When Sc2Al3 (space group P4/m) is calculated with PET-MAD-S 1.6 (machine-learned potential), the Hill-averaged shear modulus GH is 57.20 GPa, the modulus of elasticity (Hill average) is 138.0 GPa, the elastic tensor component C11 is 144.3 GPa, the elastic tensor component C12 is 38.89 GPa, the elastic tensor component C13 is 55.17 GPa and the elastic tensor component C33 is 117.9 GPa.
When ScPd2Ag (space group P4/mmm) is calculated with PET-OMat-S (machine-learned potential), the Hill-averaged shear modulus GH is 51.29 GPa, the modulus of elasticity (Hill average) is 135.6 GPa, the elastic tensor component C11 is 170.9 GPa, the elastic tensor component C12 is 95.17 GPa, the elastic tensor component C13 is 107.4 GPa and the elastic tensor component C33 is 179.0 GPa.